Calculated properties

Q: What does HSE06-D3(BJ)//r2SCAN+rVV10 give for the reaction Mo(CO)5* + H2 → Mo(CO)4(H2)* + CO on amorphous Si3N4 with 4.3 NH2 and 4.3 NH per nm², carrying the product of Mo(CO)6 → Mo(CO)5* + CO (1.16 nm² cell) (remark: not checked against measurements; its edge-sharing tetrahedra may be unusually reactive; one patch of a glass that a learned potential made; the ligand could probably leave far faster unaided; the slab has a lower form)?
A: The activation energy E_a referenced to the adsorbed state is 1.37 eV and the apparent activation energy relative to the separated reactants is 1.25 eV.

Task: estimate the r2SCAN+rVV10 result for the etch step *AlCl + *OH + HF(g) + HF(g) → *AlCl-F + HF(g) + H2O(g) (HF turning OH into H2O, with a second HF as the proton's relay) on chlorinated (0001) face of α-phase Al2O3 with surface densities of 5.1 nm⁻² for terminal Cl and 5.1 nm⁻² for μ-OH (1.37 nm² cell) (remark: not checked against measurements).
Answer: forward barrier from the adsorbed state 1.35 eV and E_TS (relative to separated reactants) 0.33 eV

Task: estimate the r2SCAN+rVV10 result for the reaction AsH3(g) + Cl* → AsH2* + HCl(g) (exchange with a surface group; the two bonds swap partners) at a surface Ge atom next to Ge on Cl-passivated Si(001)-(2×1) (2.36 nm² cell) (remark: not checked against measurements).
Answer: E_a (relative to the adsorbed state) 0.79 eV, TS energy vs. separated reactants 0.66 eV and reverse barrier height with respect to the products in their adsorbed state 0.52 eV

Task: estimate the rev-vdW-DF2//r2SCAN+rVV10 result for the etch step (*O)3SiF + HF(g) + MeOH(g) → (*O)2SiF2 + *OH + CH3OH(g) (HF breaking the Si-O back bond, with MeOH as the proton's relay) on (101) surface of α-cristobalite SiO2 with a single-silanol density of 4.9 nm⁻² (1.63 nm² cell) (remark: r2SCAN+rVV10 missed its lab check on barriers).
Answer: forward barrier from the adsorbed state 1.51 eV, E_TS (relative to separated reactants) 0.08 eV and energy barrier for the back reaction from the adsorbed product complex 0.44 eV

Task: estimate the rev-vdW-DF2//r2SCAN+rVV10 result for the reaction GeH3* → GeH2* + H* (decomposition of an adsorbed fragment; the group's H moves to a surface Si atom that is three or more bonds from its site, and its Ge atom bonds to a surface Si atom that is two bonds from its site) at the two atoms of one dimer (Si-GeH3 and Si-H) on otherwise clean Si(001)-2×1 (2.36 nm² cell) (remark: r2SCAN+rVV10 missed its lab check on barriers; a lower path may exist; its electronic state is in doubt; the path was followed in a higher electronic state).
Answer: forward activation energy 0.78 eV and reverse activation energy 1.29 eV

Task: estimate the r2SCAN+rVV10 result for the reaction Mo(CO)5* + H2 → Mo(CO)5(H2) (which leaves the surface) on Cu2O(100) with 5.6 bridging OH per nm² (a model of copper's native oxide), carrying the product of Mo(CO)6 → Mo(CO)5* + CO (1.43 nm² cell) (remark: not checked against measurements).
Answer: activation energy E_a referenced to the adsorbed state 0.77 eV, apparent activation energy relative to the separated reactants 0.68 eV and ΔE, separated reactants → adsorbed products 0.34 eV

Q: What does rev-vdW-DF2//r2SCAN+rVV10 give for the reaction Hf(NEtMe)4 → C12H31HfN4* + H* (by C-H scission; Hf(NEtMe)4 = tetrakis(ethylmethylamido)hafnium) on Cu(100) (clean surface) (1.01 nm² cell) (remark: r2SCAN+rVV10 missed its lab check on barriers; crowded by its periodic images)?
A: The activation energy E_a referenced to the adsorbed state is 1.00 eV and the apparent activation energy relative to the separated reactants is -0.56 eV.

Q: What does optB88-vdW//r2SCAN+rVV10 give for the reaction aniline → NHPh* + H* (by N-H scission) on bare WC(0001), ending in W (0.88 nm² cell) (remark: r2SCAN+rVV10 missed its lab check on barriers)?
A: The activation energy E_a referenced to the adsorbed state is 0.94 eV and the apparent activation energy relative to the separated reactants is -1.98 eV.

Task: estimate the HSE06-D3(BJ)//r2SCAN+rVV10 result for the etch step PF3(g) → F (on 1 Hf) + PF2 (on 2 Hf and 1 O) (PF3 breaking its P-F bond) on clean monoclinic HfO2(-111) surface (1.31 nm² cell) (remark: not checked against measurements; the path starts from an adduct; the saddle covers only a later part of the step).
Answer: activation energy E_a, referenced to the adsorbed state 0.04 eV, E_TS relative to the separated reactants -1.33 eV and overall barrier (largest rise from any state to a later one) 0.04 eV

Task: estimate the r2SCAN+rVV10 result for the etch step *NbF2 + *F → NbF3(g) (the Nb is an adatom, and takes F from the terrace) on (110) surface of niobium carrying 0.8 F per nm² on the terrace (1.23 nm² cell) (remark: not checked against measurements).
Answer: barrier height 0.75 eV and E_TS − E_intermediate for the reverse step 0.39 eV

Task: estimate the RPBE//r2SCAN+rVV10 result for the reaction C2H5* → H* + C2H4(g) (β-hydride elimination; the group's β H atom goes to a surface P atom that is bonded to its site) at two bonded surface atoms (In-C2H5 and bare P) on otherwise adsorbate-free InP(110) surface (1.47 nm² cell) (remark: not checked against measurements; the reference surface relaxed to a lower form).
Answer: forward activation energy 1.11 eV and reverse barrier height with respect to the products in their adsorbed state 0.60 eV

Task: estimate the HSE06-D3(BJ)//r2SCAN+rVV10 with a ωB97M-V cluster correction result for the etch step (*Ge)3GeCl + H2O(g) + H2O(g) → (*Ge)3Ge(OH) + HCl(g) + H2O(g) (H2O replacing Cl, with a second H2O as the proton's relay) on Ge(111), with one Cl on each top Ge atom (1.25 nm² cell) (remark: r2SCAN+rVV10 missed its lab check on barriers; a lower path may exist).
Answer: forward barrier from the adsorbed state 0.92 eV, E_TS (relative to separated reactants) 0.50 eV, energy barrier for the back reaction from the adsorbed product complex 0.52 eV and overall barrier height (greatest energy of any state above any preceding one, desorption steps included) 0.98 eV

Q: What does r2SCAN+rVV10 give for the reaction Hf(NEtMe)4 → Hf(NEtMe)3* + NEtMe* (Hf(NEtMe)4 = tetrakis(ethylmethylamido)hafnium) on pristine TiN(100) (1.16 nm² cell) (remark: this method missed its lab check on barriers; crowded by its periodic images)?
A: The activation energy E_a referenced to the adsorbed state is 1.49 eV and the apparent activation energy relative to the separated reactants is -1.39 eV.

Task: estimate the optB88-vdW//r2SCAN+rVV10 result for the reaction butanal → butanal* (bound by its C and its O) on a-TiO2 (4.1 OH/nm²) (1.46 nm² cell) (remark: r2SCAN+rVV10 missed its lab check on barriers; one patch of a glass that a learned potential made).
Answer: activation energy E_a referenced to the adsorbed state 0.51 eV and apparent activation energy relative to the separated reactants -0.73 eV

Task: estimate the rev-vdW-DF2//r2SCAN+rVV10 result for the etch step *WCl + *Cl → WCl2(g) (the W is an adatom, and takes Cl from the terrace) on W(110) with 0.9 Cl per nm² on its terrace (1.13 nm² cell) (remark: not checked against measurements; a higher saddle may lie on the way).
Answer: barrier height 0.67 eV and energy barrier of the back reaction from the adsorbed products 0.76 eV

Q: What does rev-vdW-DF2//r2SCAN+rVV10 give for the reaction PH2* → PH* + H* (decomposition of an adsorbed fragment; the group's H moves to a surface Si atom that is three or more bonds from its site, and its P atom bonds to a surface Si atom that is two bonds from its site) at the two atoms of one dimer (Si-PH2 and Si-H) on otherwise clean Si(001)-(2×1) with one subsurface C atom directly below the reaction site (2.36 nm² cell) (remark: r2SCAN+rVV10 missed its lab check on barriers)?
A: The transition-state energy relative to an intermediate is 0.78 eV and the reverse activation energy is 1.94 eV.